{"compound": "amorphous InGaZnO4", "system": "O atom (bonded to 2 In, 1 Ga and 1 Zn; 3.99 Å from the defect) at an O vacancy (charge 0; the missing O was bonded to 1 In, 1 Ga and 2 Zn; nearest metals Ga at 1.5 Å, Zn at 1.7 Å, In at 2.3 Å, Zn at 2.6 Å and Zn at 3.3 Å)", "method": "DFT (r2SCAN)", "remark": "such values missed their lab check; a learned potential made the glass", "¹⁷O C_Q [MHz]": -2.54, "EFG asymmetry parameter η": 0.88}
{"compound": "tungsten disilicide (WSi₂)", "space_group": "I4/mmm", "system": "C11b phase, tensile loading in the [100] direction with the other stresses relaxed, hydrostatic pressure fixed at 8 GPa, stress and strain measured from the hydrostatically loaded state", "method": "DFT (r2SCAN)", "remark": "past the first instability in r2SCAN", "lowest phonon frequency at 15% tensile strain (small-supercell wavevectors, translational modes excluded, negative if imaginary) [THz]": -1.89}
{"compound": "adsorbed F monomer on clean α-Al₂O₃(0001)", "method": "transition-state theory on rev-vdW-DF2 with r2SCAN+rVV10's prefactor", "remark": "the same calculation in r2SCAN+rVV10 missed its lab check on barriers", "single-path hopping rate in the most favorable direction at 25 °C [s⁻¹]": 2.3e-30, "single-path hopping rate in the most favorable direction at 100 °C [s⁻¹]": 8.3e-22, "single-path hopping rate in the most favorable direction at 250 °C [s⁻¹]": 4.8e-12, "single-path hopping rate in the most favorable direction at 400 °C [s⁻¹]": 1.2e-06}
{"compound": "gas-phase reaction Ti(NMe2)3(NSi2H6) → Ti(NMe2)3 + NSi2H6", "system": "NSi2H6: disilylamido", "method": "a collision-limit estimate on ωB97M(2)//PBE0-D3(BJ)", "remark": "not checked against measurements", "common logarithm of an upper bound on the high-pressure-limit rate constant in s⁻¹ at 200 °C": -28.7, "common logarithm of an upper bound on the high-pressure-limit rate constant in s⁻¹ at 300 °C": -20.3, "common logarithm of an upper bound on the high-pressure-limit rate constant in s⁻¹ at 400 °C": -14.3}
{"compound": "reaction [Cu(C₂H₃N₃)(H₂O)₅]²⁺ + C₂H₃N₃ ⇌ [Cu(C₂H₃N₃)₂(H₂O)₃]²⁺ + 2 H₂O in aqueous solution", "system": "ligand, in any protonation state: 1,2,4-triazole", "method": "ωB97M-V/SMD//B3LYP-D4 with 12 explicit outer waters", "remark": "this method missed its lab check; the method's mean absolute error on like measurements is 1.8 log units", "lg K for complex formation at 25 °C": 4.6, "standard Gibbs free energy change for the reaction at 25 °C [kJ mol⁻¹]": -26.1}
{"compound": "gas-phase reaction [ZrI4]2 → 2 ZrI4", "method": "a collision-limit estimate on CCSD(T)//PBE0-D3(BJ)", "remark": "not checked against measurements; at the collision or kT/h limit", "common logarithm of an upper bound on the high-pressure-limit rate constant in s⁻¹ at 200 °C": 13.0}
{"compound": "a-InGaZnO (In:Ga:Zn = 1:3:6)", "system": "O atom (neighbours Ga at 1.86 Å (which has 4 O), Ga at 1.91 Å (3 O), Zn at 1.92 Å (4 O); 3.08 Å from the defect) at an O vacancy holding one H (charge 0; as H on metal; the missing O was bonded to 1 Ga and 3 Zn; nearest metals Ga at 1.8 Å, Zn at 1.9 Å, Zn at 2.4 Å, Zn at 2.7 Å and Ga at 2.9 Å)", "method": "LAK on r2SCAN geometries", "remark": "not checked against measurements; a learned potential made the glass; it may ionize in a larger cell; this form is never the stable one in HSE06", "contact hyperfine parameter for O-17 [MHz]": -120, "oxygen-17 principal hyperfine parameter A of smallest magnitude [MHz]": -107, "principal value of A(¹⁷O) with the second-largest magnitude [MHz]": -107, "¹⁷O hyperfine coupling Azz (largest-magnitude principal value) [MHz]": -145}
{"compound": "clean Mo(110)", "system": "HfCl4 adsorbed, surface cell area 1.12 nm²", "method": "r2SCAN+rVV10", "adsorption energy for molecular (undissociated) adsorption, negative if favourable [eV]": -3.23}